According to HSE06 + Boltzmann transport with a constant mean free path, SnZnLa [P6_3/mmc] (r2SCAN-relaxed structure) (remark: the same calculation in r2SCAN missed its lab check; the mean Hall coefficient's sign depends on the scattering that is assumed) has an initial slope dρ_H/dB of the ordinary Hall resistivity for B ∥ a at 295 K (negative if electron-like) of -23.8 ×10⁻¹⁰ m³/C, a low-field ordinary R_H (295 K, H ∥ c) of -4.47 ×10⁻¹⁰ m³/C and an ordinary ⟨R_H⟩ (295 K, B → 0, orientation average) of -17.4 ×10⁻¹⁰ m³/C.

At the r2SCAN + SOC + Boltzmann transport with a constant relaxation time level, RuB2 [Pmmn] (r2SCAN structure, axes a < c < b) (remark: the same calculation in r2SCAN missed its lab check on Hall coefficients for a constant mean free path; a component's sign depends on the scattering that is assumed) shows an initial slope dρ_H/dB of the ordinary Hall resistivity for B ∥ a at 295 K (negative if electron-like) of 0.648 ×10⁻¹⁰ m³/C, an ordinary R_H at 295 K (H ∥ b, low-field limit, negative if electron-like) of 3.11 ×10⁻¹⁰ m³/C, a low-field ordinary R_H (295 K, H ∥ c) of 6.82 ×10⁻¹⁰ m³/C and an ordinary ⟨R_H⟩ (295 K, B → 0, orientation average) of 3.52 ×10⁻¹⁰ m³/C.

According to PBEsol + Boltzmann transport with electron-phonon scattering, LuAg2 [I4/mmm] (remark: the same calculation in r2SCAN missed its lab check on Hall coefficients for a constant mean free path) has an initial slope dρ_H/dB of the ordinary Hall resistivity for B ∥ a at 295 K (negative if electron-like) of -3.13 ×10⁻¹⁰ m³/C, a low-field ordinary R_H (295 K, H ∥ c) of 1.05 ×10⁻¹⁰ m³/C, an ordinary ⟨R_H⟩ (295 K, B → 0, orientation average) of -1.74 ×10⁻¹⁰ m³/C and a phonon-limited Hall mobility at 295 K from direction-averaged transport coefficients of 24 cm² V⁻¹ s⁻¹.

According to LAK + Boltzmann transport with a constant relaxation time, Ni7Ca3B2 [R-3m] (r2SCAN-relaxed structure) (remark: the same calculation in r2SCAN missed its lab check on Hall coefficients for a constant mean free path; so anisotropic that a polycrystal's value can lie far from the mean) has an initial slope dρ_H/dB of the ordinary Hall resistivity for B ∥ a at 295 K (negative if electron-like) of -13.9 ×10⁻¹⁰ m³/C, a low-field ordinary R_H (295 K, H ∥ c) of 1.93 ×10⁻¹⁰ m³/C and an ordinary ⟨R_H⟩ (295 K, B → 0, orientation average) of -8.60 ×10⁻¹⁰ m³/C.

According to PBEsol + Boltzmann transport with a constant mean free path, C15 Ir2La (r2SCAN-relaxed structure) (remark: the same calculation in r2SCAN missed its lab check) has a weak-field ordinary Hall coefficient at 295 K of -2.89 ×10⁻¹⁰ m³/C.

According to LAK + Boltzmann transport with a constant relaxation time, ReTiSi [P-62m] (r2SCAN-relaxed structure) (remark: the same calculation in r2SCAN missed its lab check on Hall coefficients for a constant mean free path; so anisotropic that a polycrystal's value can lie far from the mean) has an initial slope dρ_H/dB of the ordinary Hall resistivity for B ∥ a at 295 K (negative if electron-like) of 9.24 ×10⁻¹⁰ m³/C, a low-field ordinary R_H (295 K, H ∥ c) of 16.8 ×10⁻¹⁰ m³/C and an ordinary ⟨R_H⟩ (295 K, B → 0, orientation average) of 11.8 ×10⁻¹⁰ m³/C.

According to r2SCAN + Boltzmann transport with a constant relaxation time, GaTi2N MAX phase (r2SCAN-relaxed structure) (remark: this method missed its lab check on Hall coefficients for a constant mean free path) has an initial slope dρ_H/dB of the ordinary Hall resistivity for B ∥ a at 295 K (negative if electron-like) of -5.50 ×10⁻¹⁰ m³/C, a low-field ordinary R_H (295 K, H ∥ c) of -4.03 ×10⁻¹⁰ m³/C and an ordinary ⟨R_H⟩ (295 K, B → 0, orientation average) of -5.01 ×10⁻¹⁰ m³/C.

At the PBEsol + Boltzmann transport with a constant mean free path level, Ga3Ni5 [Cmmm] (after r2SCAN structural relaxation, unit cell with c < a < b) (remark: the same calculation in r2SCAN missed its lab check; a component's sign depends on the scattering that is assumed) shows an initial slope dρ_H/dB of the ordinary Hall resistivity for B ∥ a at 295 K (negative if electron-like) of -2.25 ×10⁻¹⁰ m³/C, an ordinary R_H at 295 K (H ∥ b, low-field limit, negative if electron-like) of -3.22 ×10⁻¹⁰ m³/C, a low-field ordinary R_H (295 K, H ∥ c) of -0.549 ×10⁻¹⁰ m³/C and an ordinary ⟨R_H⟩ (295 K, B → 0, orientation average) of -2.01 ×10⁻¹⁰ m³/C.

At the r2SCAN + Boltzmann transport with electron-phonon scattering level, Ti6O [P-31m] (remark: this method missed its lab check on Hall coefficients for a constant mean free path; so anisotropic that a polycrystal's value can lie far from the mean) shows an initial slope dρ_H/dB of the ordinary Hall resistivity for B ∥ a at 295 K (negative if electron-like) of -1.70 ×10⁻¹⁰ m³/C, a low-field ordinary R_H (295 K, H ∥ c) of 0.527 ×10⁻¹⁰ m³/C, an ordinary ⟨R_H⟩ (295 K, B → 0, orientation average) of -0.957 ×10⁻¹⁰ m³/C and a phonon-limited Hall mobility at 295 K from direction-averaged transport coefficients of 1.5 cm² V⁻¹ s⁻¹.

At the r2SCAN + SOC + Boltzmann transport with a constant relaxation time level, LaGeI [P-3m1] (r2SCAN-relaxed structure) (remark: the same calculation in r2SCAN missed its lab check on Hall coefficients for a constant mean free path; without dispersion, so weakly bound layers or chains may lie too far apart; so anisotropic that a polycrystal's value can lie far from the mean; numerically unsure, as it hardly conducts in one direction) shows an initial slope dρ_H/dB of the ordinary Hall resistivity for B ∥ a at 295 K (negative if electron-like) of -2.77 ×10⁻¹⁰ m³/C, a low-field ordinary R_H (295 K, H ∥ c) of -2.41 ×10⁻¹⁰ m³/C and an ordinary ⟨R_H⟩ (295 K, B → 0, orientation average) of -2.65 ×10⁻¹⁰ m³/C.

At the HSE06 + Boltzmann transport with a constant mean free path level, CsCl-type HgCa [Pm-3m] (r2SCAN-relaxed structure) (remark: the same calculation in r2SCAN missed its lab check; the mean Hall coefficient's sign depends on the scattering that is assumed) shows a weak-field ordinary Hall coefficient at 295 K of 0.323 ×10⁻¹⁰ m³/C.

At the r2SCAN + SOC + Boltzmann transport with a constant relaxation time level, Sn7Cu2Ca6 [C2/m] (relaxed using the r2SCAN functional, b the shortest axis and a the longest) (remark: the same calculation in r2SCAN missed its lab check on Hall coefficients for a constant mean free path; so anisotropic that a polycrystal's value can lie far from the mean) shows an ordinary ⟨R_H⟩ (295 K, B → 0, orientation average) of 5.66 ×10⁻¹⁰ m³/C.

According to PBEsol + Boltzmann transport with a constant mean free path, MoRhP [Pnma] (r2SCAN structure, axes b < a < c) (remark: the same calculation in r2SCAN missed its lab check; the mean Hall coefficient's sign depends on the scattering that is assumed; so anisotropic that a polycrystal's value can lie far from the mean) has an initial slope dρ_H/dB of the ordinary Hall resistivity for B ∥ a at 295 K (negative if electron-like) of 6.44 ×10⁻¹⁰ m³/C, an ordinary R_H at 295 K (H ∥ b, low-field limit, negative if electron-like) of -14.8 ×10⁻¹⁰ m³/C, a low-field ordinary R_H (295 K, H ∥ c) of -5.22 ×10⁻¹⁰ m³/C and an ordinary ⟨R_H⟩ (295 K, B → 0, orientation average) of -4.51 ×10⁻¹⁰ m³/C.

At the LAK + Boltzmann transport with a constant relaxation time level, Y2MgCu2 [P4/mbm] (r2SCAN structure) (remark: the same calculation in r2SCAN missed its lab check on Hall coefficients for a constant mean free path; the mean Hall coefficient's sign depends on the scattering that is assumed) shows an initial slope dρ_H/dB of the ordinary Hall resistivity for B ∥ a at 295 K (negative if electron-like) of 0.178 ×10⁻¹⁰ m³/C, a low-field ordinary R_H (295 K, H ∥ c) of 0.780 ×10⁻¹⁰ m³/C and an ordinary ⟨R_H⟩ (295 K, B → 0, orientation average) of 0.379 ×10⁻¹⁰ m³/C.

At the r2SCAN + SOC + Boltzmann transport with a constant mean free path level, YAlSi [Cmcm] (r2SCAN structure, axes a < c < b) (remark: the same calculation in r2SCAN missed its lab check; the mean Hall coefficient's sign depends on the scattering that is assumed; so anisotropic that a polycrystal's value can lie far from the mean) shows an initial slope dρ_H/dB of the ordinary Hall resistivity for B ∥ a at 295 K (negative if electron-like) of -0.788 ×10⁻¹⁰ m³/C, an ordinary R_H at 295 K (H ∥ b, low-field limit, negative if electron-like) of -0.195 ×10⁻¹⁰ m³/C, a low-field ordinary R_H (295 K, H ∥ c) of 5.61 ×10⁻¹⁰ m³/C and an ordinary ⟨R_H⟩ (295 K, B → 0, orientation average) of 1.54 ×10⁻¹⁰ m³/C.

At the HSE06 + Boltzmann transport with a constant mean free path level, Lu3Ni7B2 [P63/mmc] (r2SCAN structure) (remark: the same calculation in r2SCAN missed its lab check) shows an initial slope dρ_H/dB of the ordinary Hall resistivity for B ∥ a at 295 K (negative if electron-like) of -3.00 ×10⁻¹⁰ m³/C, a low-field ordinary R_H (295 K, H ∥ c) of -4.73 ×10⁻¹⁰ m³/C and an ordinary ⟨R_H⟩ (295 K, B → 0, orientation average) of -3.58 ×10⁻¹⁰ m³/C.

At the r2SCAN + SOC + Boltzmann transport with a constant relaxation time level, LaMg3 [Fm-3m] (r2SCAN structure) (remark: the same calculation in r2SCAN missed its lab check on Hall coefficients for a constant mean free path) shows a weak-field ordinary Hall coefficient at 295 K of -3.00 ×10⁻¹⁰ m³/C.

According to HSE06 + Boltzmann transport with a constant mean free path, Hg3Li [P6_3/mmc] (r2SCAN-relaxed structure) (remark: the same calculation in r2SCAN missed its lab check) has an initial slope dρ_H/dB of the ordinary Hall resistivity for B ∥ a at 295 K (negative if electron-like) of -1.08 ×10⁻¹⁰ m³/C, a low-field ordinary R_H (295 K, H ∥ c) of 0.343 ×10⁻¹⁰ m³/C and an ordinary ⟨R_H⟩ (295 K, B → 0, orientation average) of -0.604 ×10⁻¹⁰ m³/C.

At the r2SCAN + SOC + Boltzmann transport with a constant relaxation time level, Ir3ScSi7 [R-3c] (r2SCAN-relaxed structure) (remark: the same calculation in r2SCAN missed its lab check on Hall coefficients for a constant mean free path; its Fermi surface is small, so slight doping could change this greatly; the mean Hall coefficient's sign depends on the scattering that is assumed) shows an initial slope dρ_H/dB of the ordinary Hall resistivity for B ∥ a at 295 K (negative if electron-like) of 154 ×10⁻¹⁰ m³/C, a low-field ordinary R_H (295 K, H ∥ c) of 21.9 ×10⁻¹⁰ m³/C and an ordinary ⟨R_H⟩ (295 K, B → 0, orientation average) of 110 ×10⁻¹⁰ m³/C.

At the HSE06 + Boltzmann transport with a constant mean free path level, AlPdLu [P-62m] (r2SCAN-relaxed structure) (remark: the same calculation in r2SCAN missed its lab check; so anisotropic that a polycrystal's value can lie far from the mean) shows an initial slope dρ_H/dB of the ordinary Hall resistivity for B ∥ a at 295 K (negative if electron-like) of 0.663 ×10⁻¹⁰ m³/C, a low-field ordinary R_H (295 K, H ∥ c) of 0.691 ×10⁻¹⁰ m³/C and an ordinary ⟨R_H⟩ (295 K, B → 0, orientation average) of 0.672 ×10⁻¹⁰ m³/C.

According to PBEsol + Boltzmann transport with a constant relaxation time, VZrP [Pnma] (relaxed using the r2SCAN functional, b the shortest axis and c the longest) (remark: the same calculation in r2SCAN missed its lab check on Hall coefficients for a constant mean free path; the mean Hall coefficient's sign depends on the scattering that is assumed) has an initial slope dρ_H/dB of the ordinary Hall resistivity for B ∥ a at 295 K (negative if electron-like) of 1.33 ×10⁻¹⁰ m³/C, an ordinary R_H at 295 K (H ∥ b, low-field limit, negative if electron-like) of -1.32 ×10⁻¹⁰ m³/C, a low-field ordinary R_H (295 K, H ∥ c) of -5.56 ×10⁻¹⁰ m³/C and an ordinary ⟨R_H⟩ (295 K, B → 0, orientation average) of -1.85 ×10⁻¹⁰ m³/C.

At the PBEsol + Boltzmann transport with a constant mean free path level, TiP-type HfP [P63/mmc] (r2SCAN structure) (remark: the same calculation in r2SCAN missed its lab check) shows an initial slope dρ_H/dB of the ordinary Hall resistivity for B ∥ a at 295 K (negative if electron-like) of -12.0 ×10⁻¹⁰ m³/C, a low-field ordinary R_H (295 K, H ∥ c) of -7.27 ×10⁻¹⁰ m³/C and an ordinary ⟨R_H⟩ (295 K, B → 0, orientation average) of -10.4 ×10⁻¹⁰ m³/C.

At the HSE06 + Boltzmann transport with a constant mean free path level, AlNiY [P-62m] (r2SCAN-relaxed structure) (remark: the same calculation in r2SCAN missed its lab check; a component's sign depends on the scattering that is assumed; so anisotropic that a polycrystal's value can lie far from the mean) shows an initial slope dρ_H/dB of the ordinary Hall resistivity for B ∥ a at 295 K (negative if electron-like) of 0.615 ×10⁻¹⁰ m³/C, a low-field ordinary R_H (295 K, H ∥ c) of 1.15 ×10⁻¹⁰ m³/C and an ordinary ⟨R_H⟩ (295 K, B → 0, orientation average) of 0.792 ×10⁻¹⁰ m³/C.

According to PBEsol + Boltzmann transport with electron-phonon scattering, Ga2La [P6/mmm] (remark: the same calculation in r2SCAN missed its lab check on Hall coefficients for a constant mean free path; the lattice has imaginary phonons at 295 K in one or more functionals; the phonons aren't converged) has an initial slope dρ_H/dB of the ordinary Hall resistivity for B ∥ a at 295 K (negative if electron-like) of 5.39 ×10⁻¹⁰ m³/C, a low-field ordinary R_H (295 K, H ∥ c) of 7.29 ×10⁻¹⁰ m³/C, an ordinary ⟨R_H⟩ (295 K, B → 0, orientation average) of 6.02 ×10⁻¹⁰ m³/C and a phonon-limited Hall mobility at 295 K from direction-averaged transport coefficients of 11 cm² V⁻¹ s⁻¹.